Calculated properties

LAK + Landauer transport gives Cl at the Σ3(111)[11̄0] symmetric tilt CTB of fcc Ir (occupying Ir lattice sites, 5.21 solutes per nm²) (remark: the same calculation in r2SCAN missed its lab check on pure metals' clean boundaries; the solute changed the boundary's structure; may not be converged) a specific resistance added to the clean boundary's of 0.836 fΩ m², a specific resistance of 0.936 fΩ m², a mean electron reflection probability of 63.5 % and a Landauer conductance per area of 0.6782 ×10¹⁵ S/m².
HSE06 gives F on O's site in amorphous Ga2O3 (at an O site originally bonded to Ga at 1.83 Å, Ga at 1.91 Å, Ga at 1.92 Å, Fermi level at the conduction band minimum, against ½F2 and ½O2) (remark: a learned potential made the glass; not checked against measurements; one site in one model; the ion has left its site, so it's more like an interstitial near a neutral vacancy) a formation energy (charge -1) of 0.56 eV.